crystal  symmetry  case  functional  remark  result
hydroxylated rutile SnO2(110) at terminal and bridging OH coverages of 4.7 and 4.7 per nm²  -  reaction O-H* + Sn(dmamp)2 → O-Sn(dmamp)* + Hdmamp (first ligand exchange; dmamp = 1-dimethylamino-2-methyl-2-propoxo), 1.29 nm² surface cell  r2SCAN+rVV10  crowded by its periodic images; sensitive to the slab's thickness  zero-point vibrational contribution to the activation energy out of the adsorbed precursor state -0.13 eV; ΔZPE of the transition state relative to the separated reactants -0.10 eV
the reaction Ir(MeCp)(cod)* → Ir(cyclo[C(CH2)CHCHCHCH])(cod)* + H* on Ir(111) precovered with 7.4 O per nm²  -  1.61 nm² cell, cod: 1,5-cyclooctadiene  r2SCAN+rVV10//rev-vdW-DF2  the same calculation in rev-vdW-DF2 missed its lab check on clean surfaces' barriers; includes a transfer of charge that depends on the cell, and is probably overstated  activation barrier relative to the adsorbed reactant 0.86 eV
the reaction SiH3CH3* → CH3* + SiH3* on Si-terminated CoSi2(111) precovered with 1.8 PF3 per nm²  -  1.12 nm² cell  harmonic transition-state theory on rev-vdW-DF2  this method missed its lab check on clean surfaces' barriers  lg(k_fwd/s⁻¹) at 200 °C -5.6; lg(k_fwd/s⁻¹) at 300 °C -2.6; lg(k_fwd/s⁻¹) at 400 °C -0.5; lg(k_rev/s⁻¹) at 300 °C, site-normalised, unit coverages -6.5; log10 γ (reaction probability per gas-phase collision with the surface, no blocking by the layer, 300 °C) -14.7
single In adatom on 1L h-BN  -  -  r2SCAN+rVV10  this method missed its lab check on metal adatoms  adatom adsorption energy E_ads (gas-phase atom as zero, negative if bound) -0.320 eV
S-doped 2H-MoTe2 (P63/mmc, 6.25% of Te sites substituted, 1.6×10²¹ cm⁻³)  -  layered crystal in bulk form, neutral dopant superlattice, r2SCAN+rVV10 cell parameters of the undoped host, SOC excluded  LAK on r2SCAN+rVV10 geometries  not checked against measurements  number of itinerant carriers in the host bands per dopant 0.00
reaction between adsorbed Al(CH3CH(CH2)CH3)2 and adsorbed NiCl2 yielding Al(CH3CH(CH2)CH3)2Cl and NiCl adsorbates on aluminum-terminated NiAl(100)  -  -  rev-vdW-DF2  -  TS Ni···Cl distance (bond cleavage) 3.90 Å; d(Al–Cl) at the transition state for the incipient bond 3.45 Å; transition-state imaginary-mode wavenumber with immobile slab atoms, sign dropped 30 1/cm; ΔE_ZPE‡ for the forward reaction 0.00 eV
alpha-cristobalite SiO2 (101) surface carrying 4.9 × 10¹⁴ single silanols/cm²  -  band of the antisymmetric deformation of CH3 bonded to C (mixed with the scissor of CH2 bonded to C and N; 4 modes per cell) at the reacting site after the step O-H* + SiMe3(NEt2) → O-SiMe2(NEt2)* + CH4, cell area 1.6 nm²  r2SCAN+rVV10  the product may have lower forms  contribution of the assigned motion to the band 80 %
amorphous In-Ga-Zn oxide (In:Ga:Zn = 2:3:1)  -  Zn atom (bonded to 3 O; to 4 O without the defect; 2.85 Å from the defect) at an O vacancy holding one H (charge +1; as H on metal; the missing O was bonded to 2 Ga and 1 Zn; nearest metals Ga at 1.7 Å, Zn at 2.2 Å, Ga at 2.2 Å, Zn at 2.8 Å and Ga at 3.2 Å)  HSE06 on r2SCAN geometries  such values missed their lab check; a learned potential made the glass; includes a lasting rearrangement of the glass  nuclear quadrupole coupling constant C_Q of ⁶⁷Zn 45.5 MHz
subsurface C_i in ScSi(010) (Sc termination)  -  c < a < b setting, C coverage 1.7 nm⁻², lowest-energy site at depth 2.15–4.3 Å  rev-vdW-DF2  run without spin, though it may be magnetic  lowest of the three vibrational frequencies of C (host atoms fixed) 476 1/cm; frequency ν of the second stiffest of the three localized C modes with the host held fixed 480 1/cm; highest of the three vibrational frequencies of C (host atoms fixed) 580 1/cm
Mg3CdTe4  P-43m  P on Mg's site, an ordered alloy  DFT-HSE06  spin-orbit coupling matters here, and is left out; a charge may not be stable; the host's gap may be too narrow  charge-state transition level (−/2−) referenced to the VBM 2.49 eV; charge-state transition level (−/2−) under the CBM 0.26 eV
alpha-Al2O3  -  complex formed by a substitutional Ga impurity at the Al site and an O self-interstitial, charge -1, spin 1/2, about C1 symmetry, nucleus: O with 3 Al at 1.85 to 2.05 Å and 1 O at 1.86 Å, part of the defect, 1.86 Å from the atom with the most spin  DD-PBE0 on HSE06 geometries  this charge is never the stable one  isotropic ¹⁷O hyperfine constant A_iso -73.9 MHz; anisotropic ¹⁷O hyperfine coupling constant b (A∥ = a + 2b) -80.1 MHz; ¹⁷O quadrupole coupling constant -6.29 MHz; integrated spin magnetization in the atom's Voronoi volume 0.448 electrons
WO3  P21/c  Mn on W's site, with the pure elements as reservoirs  DFT-HSE06  a hybrid suits this metal reservoir poorly; not checked against measurements  energy of defect formation with the Fermi level at the gap centre 5.37 eV; thermodynamically stable charge state at EF = E_VBM + Eg/2 -2 e; formation energy at the VBM for charge state +1 3.94 eV; formation energy at the VBM for charge state -2 8.53 eV; formation energy at the VBM for charge state -4 13.09 eV
an O vacancy with added F near the interface of amorphous SiO2 on β-Ga2O3(-201)  -  1.0 Å into the β-Ga2O3 from interface 1  HISS  one site in one model; shallow levels aren't counted  stable charge with the Fermi level at the VBM of β-Ga2O3 1 e; equilibrium charge state for EF at EC of β-Ga2O3 -1 e
cubic O3Y2  Ia-3  complex formed by an interstitial H atom and an interstitial H atom, charge 0, C1 symmetry, local vibrational mode: the 5th highest of 6, a bend or wag of H across its bond to O  DFT-r2SCAN  the structure may be metastable in r2SCAN  change in harmonic vibrational wavenumber upon substituting deuterium for both hydrogen atoms in the defect -247.9 1/cm; harmonic H/D frequency ratio with both H atoms of the defect replaced by D 1.365
hydrogen interstitial (H_i) in amorphous In-Ge oxide with In:Ge = 5:1  -  averaged over O sites with O–In coordination number 3  DFT-r2SCAN  a learned potential made the glass; not checked against measurements  E − ⟨E⟩ over O sites at q = +1 -0.33 eV
HfO2 (polar orthorhombic Pca2₁) doped with La on 6.25% of the cation sublattice and charge-balanced by vacancies on 1.56% of O sites  -  Hf30La2O63 SQS (one configuration), (001) film strained biaxially by -2%, collective polarization reversal with role reversal of polar and spacer layers  HSE06 on r2SCAN+rVV10 geometries  -  calculated band gap Eg (at the transition state) 5.3 eV
amorphous InZnO_x (In/Zn = 2/1)  -  In atom (bonded to 6 O at 2.14 to 2.28 Å) (the higher in coupling of 2 such), sample 6, generated by quenching, no defect introduced  HSE06 on r2SCAN geometries  such values missed their lab check, which had only other elements; a learned potential made the glass  ¹¹⁵In quadrupolar coupling constant C_Q 199 MHz
MgO  Fm-3m  Ti on Mg's site next to interstitial H, in its lowest form at each charge  DFT-r2SCAN  not checked against measurements  V_rel (q = 0) 8.0 Å3
non-crystalline TeO2  -  reaction Te-O + NH3 → Te-NH2 + H-O of one molecule with one Te-O bond, attack on Te bonded to 4 O, cleaving one 2.12 Å bond to O that bridges 2 Te at 141°, site chosen for low product energy  r2SCAN on r2SCAN+rVV10 geometries  barely checked against measurements; a learned potential made the glass; probably about 0.2 eV too low, to judge by coupled cluster on molecules; the highest of 2 saddles  ETS (vs. free gas + empty glass) 1.52 eV
wurtzite AlN with 4.17% Li and 8.33% Si on the cation sublattice  -  stress-free, single Al42Si4Li2N48 special quasirandom structure, collective polarization reversal through the hexagonal-BN-like intermediate  HSE06 on r2SCAN+rVV10 geometries  not checked against measurements  energy barrier to polarisation reversal, ΔEb 227.6 meV per formula unit
interstitial H atom near the interface of In0.5Ga0.5As strained in-plane to InP(001)  -  3.4 Å from interface 1 on the InP side, binds 1 P when charged +1 and 1 In when charged -1  DFT-r2SCAN  one site in one model; shallow levels aren't counted; its depth differs with its charge  q (E_VBM ≤ EF ≤ E_CBM, In0.5Ga0.5As) 1 e
H interstitial near the amorphous Al2O3/monolayer MoS2 interface  -  0.4 Å into the monolayer MoS2 from interface 2, bonded to 1 O at charge +1, bonded to 1 Al at charge -1, Fermi level at the VBM of monolayer MoS2, against H2 molecules  HSE06+D3(BJ)  one site in one model; not checked against measurements  defect formation energy in charge state 0 1.40 eV
4H-CSi  -  complex formed by a C-on-Si antisite defect and a substitutional Sc impurity at the Si site, 4H polytype, charge -1, C1 symmetry, local vibrational mode: the 2nd highest of 5, mostly of atoms other than the defect's C, in a phonon gap  PBEsol at r2SCAN's lattice  its lab check passed, but had no case like this  harmonic mode frequency ω (96-site supercell, Brillouin zone sampled at one point) 697 1/cm
Si2H6* → SiH3SiH2* + H* on Mo3Si(110), Si-terminated, 3.0 CO nm⁻² precoverage  -  surface cell area 1.35 nm²  rev-vdW-DF2  the saddle has no imaginary mode on a rigid slab  TS Si···H distance (bond cleavage) 1.96 Å; q_ads(TS), net Bader charge -0.83 e; ΔE_ZPE‡ for the forward reaction -0.05 eV